compound; case; method; remark; activation energy for permeation, from the gas phase to the top of the easiest path through the glass (median of 5 cells) [eV]; median migration energy Em of 5 model cells (deepest site to the peak of the lowest-barrier path across the glass) [eV]
densified amorphous SiO2 network; one H2O molecule; rev-vdW-DF2 on r2SCAN+rVV10 geometries; "not checked against measurements; the glass is a bond-switching model; in some cells a lower path may be missing"; 0.87; 1.36